{"formula": "InGaZnO4 (amorphous, quench rate = 270 K/ps)", "case": "In atom (bonded to 5 O at 2.09 to 2.23 Å), quenched sample no. 3, free of defects", "xc": "HSE06 on r²SCAN geometries", "remark": "such values missed their lab check, which had only other elements; a learned potential made the glass", "quadrupole coupling C_Q of ¹¹⁵In [MHz]": 245}